Si₀.₅Ge₀.₅(100)-(2×1):H surface (initially one H per dimer atom) with HCl added at a coverage of 0.8 nm⁻², recoil ejection of H from the surface, H recoil perpendicular to and away from the surface, site 0.41 Å below the outermost atom, 1 H–Ge surface bond, cell area 1.22 nm², 0 K
functional: DFT (r2SCAN)
remark: not checked against measurements
neutral H removal energy at frozen geometry: 3.18 eV

bare GaN(10-10), band of the skeletal bend at N bonded to two C and two Ga (mixed with the skeletal bend at Ga bonded to four N; rock of CH3 bonded to N; the higher in wavenumber of 2 such; one mode per cell) at the reacting site after the step Hf(NMe2)4 → Hf(NMe2)3* + NMe2*, 1.0 nm² cell
functional: DFT-PBEsol
remark: not checked against measurements; the product may have lower forms; rough, from few k-points
in-plane infrared intensity Ix + Iy per cell: 7.3 km/mol

monoclinic HfO2 [P21/c], C on O's site next to Ca on Hf's site, charge 0, spin 1, on the O site with 3 Hf at a mean 2.08 Å, about C1 symmetry
functional: r2SCAN on HSE06 geometries
remark: such values missed their lab check; not corrected for spin contamination
spin-spin dipolar zero-field splitting parameter D: 17999 MHz
absolute value of the rhombic ZFS parameter E (spin-spin part): 163 MHz

amorphous Ga2O3, Ga atom (with a share of the trapped electrons; neighbours O at 1.89, 1.98 and 2.02 Å; nearest metal Ga at 2.52 Å; 1.69 Å from the defect) at an O vacancy (charge 0; the missing O was bonded to 3 Ga; nearest metals Ga at 1.4 Å, Ga at 1.7 Å, Ga at 2.3 Å, Ga at 3.3 Å and Ga at 3.4 Å)
functional: DFT (r2SCAN)
remark: not checked against measurements; a learned potential made the glass; includes a lasting rearrangement of the glass; with the core hole its sign may differ
Ga 1s XPS binding energy shift (initial-state approximation) referenced to the mean of all Ga sites in the defect-free film: -0.20 eV
Ga 1s BE shift (initial state only, same atom, defective minus pristine): -0.46 eV

S_O near the a-HfO₂/monolayer MoS₂ interface, at a depth of 1.4 Å in amorphous HfO₂ from interface 2, 3-fold coordinated by Hf
functional: HSE06+D3(BJ)
remark: one site in one model; a metastable level; includes a wider rearrangement of the stack; this method missed its lab check; includes rebonding
vertical level for charge +1 → 0 above the VBM of monolayer MoS₂: 2.17 eV
E_relax after vertical transition (+1 → 0): 1.39 eV
configuration-coordinate difference ΔQ between the +1 and 0 charge states: 14.9 amu^½ Å

tungsten adatom defect on an unsupported 2H-WSe₂ monolayer with 4% in-plane biaxial tensile strain
functional: hybrid DFT (HSE06)
remark: the same atoms are lower as another defect; such sites, shapes and spins missed their lab check
M_tot (spin only, q = +1): 1 Bohr magnetons
M_tot (spin only, q = 0): 0.0 Bohr magnetons

interstitial carbon near the interface between amorphous HfO₂ and the underlying amorphous In₃GaZn₂O₈, 0.9 Å into the amorphous In3GaZn2O8 from interface 2, bonded to 3 O at charge +4, bonded to 1 In + 2 O at charge +2
functional: hybrid DFT (HSE06)
remark: one site in one model
spin-only total magnetic moment of the supercell, charge state +2: 0.00 Bohr magnetons
shortest bond length of the C atom, to O, charge state +2: 1.269 Å
atomic charge of C in the intrinsic atomic orbital basis, charge state +2: 0.21 e

calcium and zirconium co-doped zinc blende Al₀.₇₅Sc₀.₂₅N, 8.33 at.% Ca and 8.33 at.% Zr on the cation sublattice, fully relaxed, single Al₂₈Sc₁₂Zr₄Ca₄N₄₈ SQS
functional: r2SCAN+rVV10
effective coordination number of Zr: 3.9
mean interatomic distance from Zr to its bonded neighbors: 2.065 Å
effective coordination number of N: 3.7
mean interatomic distance from N to its bonded neighbors: 1.970 Å

amorphous In-Zn oxide (In:Zn = 1:2), O atom (bonded to 2 In and 2 Zn at 1.92 to 2.33 Å), defect-free, quenched sample 5
functional: DFT (r2SCAN)
remark: such values missed their lab check; a learned potential made the glass
¹⁷O quadrupole coupling constant (C_Q): -2.70 MHz
electric-field-gradient (EFG) asymmetry η: 0.75

the reaction SiH3N(CH3)2* → SiH2N(CH3)2* + H* on Ni-terminated δ-Ni2Si(100) (axes b < a < c) precovered with 2.9 PF3 per nm², 1.05 nm² cell
functional: harmonic transition-state theory on rev-vdW-DF2
remark: this method missed its lab check on clean surfaces' barriers; the layer rearranges into a higher form than its reference, and a lower one may exist; may be too fast, as any rise to the separated fragments isn't counted
log10 of the probability of reaction per impinging gas molecule at 300 °C, provided the layer does not block it: 0.0

(101) surface of α-cristobalite SiO₂ with 4.9 Q³ silanols/nm², band of the O-H stretch of hydrogen-bonded OH bonded to Si (one mode per cell) at the reacting site before the step O-Ru(C5H5)* + HCOOH → O-Ru(O2CH)* + CpH (earlier: RuCp2 binds at O-H and loses Cp as CpH), cell area 1.6 nm²
functional: rev-vdW-DF2
remark: such values missed their lab check in r2SCAN+rVV10
wave number (harmonic): 3370 cm^-1

Si(111), with one OH on each top Si atom, after replacing 7.8 OH per nm² by Cl, removal of one surface atom as SiCl4(g), 1.15 nm² cell
functional: r2SCAN+rVV10
remark: not checked against measurements; an upper bound
removal energy of the most easily removed site found, with surface species providing any ligands: 6.40 eV